Calculated properties

PBEsol gives a Se_O center (4-fold site) in orthorhombic perovskite YGaO3 (1 in every 24 substituted) (remark: doubtful: the cell isn't fully relaxed) a ΔE_sub of 5.80 eV. r²SCAN gives Ti6InGaO2 (Amm2) a DOS within ~0.4 eV of E_F of 0.628 states/eV per atom and an excess enthalpy over a mechanical mixture of Cmcm Ti3GaO and Cmcm Ti3InO of 12.47 meV per atom. LAK gives Pd substituting for Sn in 1T-SnSe2 (P-3m1) (1 in 9) (remark: doubtful: it includes the strain energy of another functional's geometry) a ΔE_sub of 0.31 eV. PBEsol predicts that a (10-10)-oriented YScSe2 surface (P-3m1) (9.9 Å slab) has a surface formation energy of 0.85 J m⁻². rev-vdW-DF2 predicts that a Co_Cr center in Rb2CrH5 (P4/mmm) (1 in every 4 substituted) (remark: not the ground state) has a net magnetic moment of the simulation cell (spin only) of 9 Bohr magnetons and a largest local magnetic moment (spin contribution) of 2.902 Bohr magnetons. LDA gives a (11-20)-oriented InSnBi surface (P3m1) (8.5 Å slab) a work function φ of 4.29 eV. TM predicts that a (101)-oriented HfTa4Si3 surface (I4/mcm) (11.3 Å slab) (remark: doubtful: it includes the strain energy of another functional's geometry) has a surface formation energy of 2.42 J m⁻². LDA predicts that a (11-20)-oriented Zr4CuC2N surface (R-3m) (8.2 Å slab) has a work function φ of 3.40 eV. r²SCAN gives a (11-20)-oriented Al4N2PAs surface (P3m1) (5.3 Å slab) a CBM depth below vacuum of 3.61 eV. r²SCAN predicts that ZrTi2Pt2NiGe3 (Cm) has a cell volume per atom of 17.3 Å3/atom. HSE06 predicts that Sr2PbB3P3O15 (C2) has an excess enthalpy over a mechanical mixture of P3221 PbBPO5 and P3221 SrBPO5 of 0.154 meV per atom. r²SCAN gives a neutral La vacancy in LaScNiP2 (P63mc) (30-atom cell) a mean outward NN displacement Δr around the defect of 0.048 Å and a largest displacement magnitude among host-lattice atoms of 0.092 Å. rVV10 gives a nanosheet of 1T-CoSe2 (1L nanosheet) a formation energy per atom of -0.11 eV per atom. LC-ωPBE predicts that a Pd_Cu center in CuMoO4-III (1 in every 4 substituted) (remark: not the ground state; doubtful: the moment doesn't fit the electron count, so bands are partly filled on this k-mesh) has a calculated widest band gap in the vicinity of the Fermi level of 1.500 eV, a calculated electronic gap between occupied and empty levels of 0.000 eV, a net magnetic moment of the simulation cell (spin only) of 2 Bohr magnetons and a largest local magnetic moment (spin contribution) of 0.751 Bohr magnetons. SCAN+rVV10 predicts that Br substituting for O in alpha-cristobalite GeO2 (P41212) (1 in 16) has a net magnetic moment of the simulation cell (spin only) of 1 Bohr magnetons and a largest local magnetic moment (spin contribution) of 0.324 Bohr magnetons. r²SCAN predicts that ScIn2N3 (Immm) has a cell volume per atom of 12.2 Å3/atom. HISS predicts that a Ru_Ir^{0} center (14-fold site) in RuIr2NiAl4 (P4mm) (32-atom host supercell) has a DOS within ~0.4 eV of E_F of 0.158 states/eV per atom. BEEF-vdW gives a Ti_Ta center in Ta4AlSi (I422) (1 in every 16 substituted) (remark: doubtful: it includes the strain energy of another functional's geometry) a ΔE_sub of -0.19 eV. vdW-DF-C09 predicts that SrMgIn3 (I-4m2) has a DOS within ~0.4 eV of E_F of 0.285 states/eV per atom. PBEsol gives an As_S center (site 1 of 2) in Cu2Ga2S3Te (C2) (1 in every 12 substituted) (remark: doubtful) a net magnetic moment of the simulation cell (spin only) of 0.205 Bohr magnetons and a largest local magnetic moment (spin contribution) of 0.041 Bohr magnetons. r2SCAN+SOC predicts that PtAg2 (P2/m) has a formation energy per atom of -0.02 eV per atom. r²SCAN gives a (010)-oriented monoclinic La2MnNiO6 surface (10.8 Å slab) an ionisation energy of 5.42 eV. PBEsol gives ZrVMn4 (F-43m) a DOS within ~0.4 eV of E_F of 1.459 states/eV per atom, a spin polarization near the Fermi level of 7.26 % and a largest local magnetic moment (spin contribution) of 0.581 Bohr magnetons. HSE06 predicts that AcLa2O4I (P4/mmm) has a calculated band gap of 3.99 eV. HSE06 gives a (001)-oriented Ga4SiO8 surface (C2/m) (7.5 Å slab) a mean nearest-neighbour distance of 1.825 Å, a film thickness measured between the outermost atomic centers of 6.856 Å and a minimum interatomic distance of 1.778 Å. LDA gives Ir4Rh5 (I4/mmm) a DOS within ~0.2 eV of E_F of 1.055 states/eV per atom. HISS predicts that a Co_Fe center (4-fold site) in β-H3Fe2O3Cl (1 in every 8 substituted) (remark: doubtful) has a calculated widest band gap in the vicinity of the Fermi level of 4.328 eV. r²SCAN gives Cr9Li2Si16 (P1) (far pair) a shortest Li–Li distance of 4.014 Å. HSE06 gives La5ZrZn6Sn6 (P3) (dopants far apart) a DOS within ~0.4 eV of E_F of 0.288 states/eV per atom. SCAN predicts that YScRh2Te2 (P-4m2) (remark: doubtful: it includes the strain energy of another functional's geometry) has an excess enthalpy over a mechanical mixture of F-43m ScRhTe and F-43m YRhTe of 10.99 meV per atom. SevenNet-0 (machine-learned potential) predicts that a (11-20)-oriented MgPbSnSe3 surface (P3m1) (4.1 Å slab) has a surface formation energy of 0.12 J m⁻². r²SCAN predicts that La2Zr3Zn2 (R3m) has a length of lattice vector a of 5.148 Å, a lattice constant c of 22.68 Å, a crystallographic density D_x of 6.529 g cm⁻³, a mean nearest-neighbour distance of 2.947 Å and a minimum interatomic distance of 2.686 Å.